{"formula": "amorphous In-Ga-Zn oxide (In:Ga:Zn = 3:2:1)", "case": "In atom (neighbours O at 2.08, 2.16, 2.18, 2.18 and 2.28 Å; H at 1.94 Å; nearest metal Ga at 3.09 Å; 1.94 Å from the defect) at an O vacancy holding one H (charge -1; as H on metal; the missing O was bonded to 3 In and 1 Ga; nearest metals Ga at 2.0 Å, In at 2.3 Å, In at 2.3 Å, In at 2.8 Å and Zn at 3.5 Å)", "xc": "HSE06 on r2SCAN geometries", "remark": "such values missed their lab check, which had only other elements; a learned potential made the glass; it may ionize in a larger cell; metals trap two of the electrons, and in HSE06 such forms are almost never as stable as charge +1; includes a lasting rearrangement of the glass", "¹¹⁵In quadrupolar coupling constant C_Q [MHz]": 169, "asymmetry η_Q of the quadrupole coupling tensor": 0.60}
{"formula": "non-crystalline In-Ga oxide of metal composition In:Ga = 3:1", "case": "In atom (bonded to 6 O at 2.11 to 2.34 Å), defect-free, quenched sample 3", "xc": "LAK on r2SCAN geometries", "remark": "such values missed their lab check, which had only other elements; a learned potential made the glass", "¹¹⁵In quadrupolar coupling constant C_Q [MHz]": -159}
{"formula": "In-Ga-Zn oxide (amorphous, 1:1:2 metal atomic ratio)", "case": "In atom (bonded to 6 O; to 5 O without the defect; 2.55 Å from the defect) at an O vacancy (charge +2; the missing O was bonded to 2 In and 2 Zn; nearest metals Zn at 2.1 Å, In at 2.1 Å, In at 2.5 Å, Zn at 2.7 Å and Zn at 3.3 Å)", "xc": "HSE06 on r2SCAN geometries", "remark": "such values missed their lab check, which had only other elements; a learned potential made the glass", "¹¹⁵In quadrupolar coupling constant C_Q [MHz]": 235}
{"formula": "amorphous InGaZnO4 cooled from the melt at 3 K/ps", "case": "In atom (bonded to 5 O; 2.46 Å from the defect) at an O vacancy holding one H (charge -1; as H on metal; the missing O was bonded to 1 In and 2 Ga; nearest metals Ga at 1.6 Å, In at 1.6 Å, Ga at 2.2 Å, In at 3.1 Å and Ga at 3.6 Å)", "xc": "LAK on r2SCAN geometries", "remark": "such values missed their lab check, which had only other elements; a learned potential made the glass; metals trap two of the electrons, and in HSE06 such forms are almost never as stable as charge +1; the sign means little, as η is near 1", "¹¹⁵In quadrupolar coupling constant C_Q [MHz]": -191}
{"formula": "In-Ga-Zn oxide (amorphous, 5:1:6 metal atomic ratio)", "case": "In atom (with a share of the trapped electrons; neighbours O at 2.15, 2.18 and 2.18 Å; nearest metal In at 3.07 Å; 2.86 Å from the defect) at interstitial H (charge -1; as a hydroxyl; nearest metals Zn at 2.4 Å, Zn at 2.5 Å, In at 2.5 Å, Zn at 2.5 Å and In at 2.9 Å)", "xc": "HSE06 on r2SCAN geometries", "remark": "such values missed their lab check, which had only other elements; a learned potential made the glass; metals trap two of the electrons, and in HSE06 such forms are almost never as stable as charge +1; includes a lasting rearrangement of the glass; the sign means little, as η is near 1", "¹¹⁵In quadrupolar coupling constant C_Q [MHz]": -375, "asymmetry η_Q of the quadrupole coupling tensor": 0.90}
{"formula": "amorphous In-Ga-Zn oxide (In:Ga:Zn = 3:1:2)", "case": "In atom (bonded to 6 O; 2.66 Å from the defect) at an O vacancy (charge 0; the missing O was bonded to 3 In and 1 Zn; nearest metals Zn at 1.5 Å, In at 2.0 Å, In at 2.4 Å, In at 2.7 Å and In at 3.4 Å)", "xc": "HSE06 on r2SCAN geometries", "remark": "such values missed their lab check, which had only other elements; a learned potential made the glass; includes a lasting rearrangement of the glass", "¹¹⁵In quadrupolar coupling constant C_Q [MHz]": 111}
{"formula": "a-In2O3", "case": "In atom (bonded to 6 O; 3.86 Å from the defect) at interstitial H (charge -1; as a hydroxyl; nearest metals In at 2.6 Å, In at 2.7 Å, In at 2.8 Å, In at 2.9 Å and In at 2.9 Å)", "xc": "HSE06 on r2SCAN geometries", "remark": "such values missed their lab check, which had only other elements; a learned potential made the glass; it may ionize in a larger cell; metals trap two of the electrons, and in HSE06 such forms are almost never as stable as charge +1; includes a lasting rearrangement of the glass", "¹¹⁵In quadrupolar coupling constant C_Q [MHz]": 130}
{"formula": "non-crystalline In-Zn oxide of metal composition In:Zn = 1:3", "case": "In atom (bonded to 5 O and 1 H; to 5 O without the defect; 1.89 Å from the defect) at an O vacancy holding one H (charge -1; as H on metal; the missing O was bonded to 2 In and 2 Zn; nearest metals Zn at 1.8 Å, In at 2.0 Å, In at 2.3 Å, Zn at 2.4 Å and Zn at 3.3 Å)", "xc": "r2SCAN", "remark": "such values missed their lab check, which had only other elements; a learned potential made the glass; it may ionize in a larger cell; metals trap two of the electrons, and in HSE06 such forms are almost never as stable as charge +1", "¹¹⁵In quadrupolar coupling constant C_Q [MHz]": 153, "asymmetry η_Q of the quadrupole coupling tensor": 0.68}
{"formula": "non-crystalline In-Zn oxide of metal composition In:Zn = 5:1", "case": "In atom (bonded to 6 O at 2.13 to 2.31 Å), defect-free, quenched sample 1", "xc": "r2SCAN with semicore states", "remark": "such values missed their lab check, which had only other elements; a learned potential made the glass", "¹¹⁵In quadrupolar coupling constant C_Q [MHz]": -35}
{"formula": "In-Ga-Zn oxide (amorphous, 4:1:1 metal atomic ratio)", "case": "In atom (bonded to 6 O at 2.07 to 2.43 Å), defect-free, quenched sample 1", "xc": "HSE06 on r2SCAN geometries", "remark": "such values missed their lab check, which had only other elements; a learned potential made the glass", "¹¹⁵In quadrupolar coupling constant C_Q [MHz]": 272}
{"formula": "In-Ga-Zn oxide (amorphous, 2:1:2 metal atomic ratio)", "case": "In atom (neighbours O at 2.00, 2.06, 2.08 and 2.12 Å; nearest metal Ga at 3.15 Å; 2.1 Å from the defect) at an O vacancy (charge +2; the missing O was bonded to 3 In and 1 Zn; nearest metals In at 2.1 Å, Zn at 2.1 Å, In at 2.3 Å, In at 2.7 Å and In at 3.3 Å)", "xc": "LAK on r2SCAN geometries", "remark": "such values missed their lab check, which had only other elements; a learned potential made the glass", "¹¹⁵In quadrupolar coupling constant C_Q [MHz]": -293, "asymmetry η_Q of the quadrupole coupling tensor": 0.75}
{"formula": "amorphous In-Zn oxide (In:Zn = 1:1)", "case": "In atom (bonded to 6 O at 2.05 to 2.41 Å), defect-free, quenched sample 1", "xc": "r2SCAN", "remark": "such values missed their lab check, which had only other elements; a learned potential made the glass", "¹¹⁵In quadrupolar coupling constant C_Q [MHz]": 320, "asymmetry η_Q of the quadrupole coupling tensor": 0.62}
{"formula": "In-Ga-Zn oxide (amorphous, 4:2:3 metal atomic ratio)", "case": "In atom (bonded to 6 O at 2.11 to 2.26 Å), defect-free, quenched sample 2", "xc": "LAK on r2SCAN geometries", "remark": "such values missed their lab check, which had only other elements; a learned potential made the glass", "¹¹⁵In quadrupolar coupling constant C_Q [MHz]": -159}
{"formula": "amorphous In-Ga-Zn oxide (In:Ga:Zn = 2:2:1)", "case": "In atom (bonded to 6 O at 2.07 to 2.31 Å), defect-free, quenched sample 5", "xc": "r2SCAN", "remark": "such values missed their lab check, which had only other elements; a learned potential made the glass", "¹¹⁵In quadrupolar coupling constant C_Q [MHz]": -200, "asymmetry η_Q of the quadrupole coupling tensor": 0.73}
{"formula": "non-crystalline In-Ga oxide of metal composition In:Ga = 2:1", "case": "In atom (bonded to 6 O; 3.85 Å from the defect) at an O vacancy holding one H (charge -1; as H on metal; the missing O was bonded to 3 In and 1 Ga; nearest metals In at 1.7 Å, Ga at 2.2 Å, In at 2.2 Å, Ga at 2.5 Å and Ga at 3.5 Å)", "xc": "r2SCAN", "remark": "such values missed their lab check, which had only other elements; a learned potential made the glass; metals trap two of the electrons, and in HSE06 such forms are almost never as stable as charge +1", "¹¹⁵In quadrupolar coupling constant C_Q [MHz]": 120, "asymmetry η_Q of the quadrupole coupling tensor": 0.29}
{"formula": "amorphous In-Ga-Zn oxide (In:Ga:Zn = 2:1:1)", "case": "In atom (bonded to 6 O; 3.44 Å from the defect) at an O vacancy holding one H (charge -1; as H on metal; the missing O was bonded to 1 In, 1 Ga and 1 Zn; nearest metals In at 2.2 Å, In at 2.6 Å, Ga at 3.3 Å, Zn at 3.6 Å and Ga at 3.8 Å)", "xc": "HSE06 on r2SCAN geometries", "remark": "such values missed their lab check, which had only other elements; a learned potential made the glass; it may ionize in a larger cell; metals trap two of the electrons, and in HSE06 such forms are almost never as stable as charge +1; includes a lasting rearrangement of the glass", "¹¹⁵In quadrupolar coupling constant C_Q [MHz]": -144}
{"formula": "In-Ga-Zn oxide (amorphous, 3:1:1 metal atomic ratio)", "case": "In atom (bonded to 6 O at 2.06 to 2.28 Å), defect-free, quenched sample 4", "xc": "LAK on r2SCAN geometries", "remark": "such values missed their lab check, which had only other elements; a learned potential made the glass", "¹¹⁵In quadrupolar coupling constant C_Q [MHz]": 218}
{"formula": "In-Ga-Zn oxide (amorphous, 2:3:1 metal atomic ratio)", "case": "In atom (bonded to 6 O; 2.69 Å from the defect) at interstitial H (charge +1; as a hydroxyl; nearest metals In at 2.7 Å, In at 2.8 Å, In at 2.9 Å, In at 2.9 Å and In at 3.0 Å)", "xc": "HSE06 on r2SCAN geometries", "remark": "such values missed their lab check, which had only other elements; a learned potential made the glass", "¹¹⁵In quadrupolar coupling constant C_Q [MHz]": -158}
{"formula": "In-Ga-Zn oxide (amorphous, 1:1:4 metal atomic ratio)", "case": "In atom (bonded to 4 O; to 5 O without the defect; 1.60 Å from the defect) at an O vacancy (charge +2; the missing O was bonded to 1 In and 3 Zn; nearest metals In at 1.6 Å, Zn at 2.5 Å, Zn at 2.5 Å, Zn at 2.7 Å and Ga at 3.0 Å)", "xc": "LAK on r2SCAN geometries", "remark": "such values missed their lab check, which had only other elements; a learned potential made the glass", "¹¹⁵In quadrupolar coupling constant C_Q [MHz]": 240}
{"formula": "In-Ga-Zn oxide (amorphous, 10:1:1 metal atomic ratio)", "case": "In atom (bonded to 5 O; 2.95 Å from the defect) at an O vacancy (charge 0; the missing O was bonded to 3 In; nearest metals In at 2.0 Å, In at 2.1 Å, In at 2.3 Å, In at 2.9 Å and Zn at 3.2 Å)", "xc": "r2SCAN", "remark": "such values missed their lab check, which had only other elements; a learned potential made the glass; it may ionize in a larger cell", "¹¹⁵In quadrupolar coupling constant C_Q [MHz]": -165, "asymmetry η_Q of the quadrupole coupling tensor": 0.86}
{"formula": "In-Ga-Zn oxide (amorphous, 1:2:1 metal atomic ratio)", "case": "In atom (bonded to 6 O; 3.46 Å from the defect) at interstitial H (charge -1; as a hydroxyl; nearest metals Zn at 2.5 Å, Zn at 2.5 Å, Zn at 2.5 Å, Ga at 3.2 Å and Ga at 3.2 Å)", "xc": "LAK on r2SCAN geometries", "remark": "such values missed their lab check, which had only other elements; a learned potential made the glass; metals trap two of the electrons, and in HSE06 such forms are almost never as stable as charge +1; includes a lasting rearrangement of the glass", "¹¹⁵In quadrupolar coupling constant C_Q [MHz]": -187}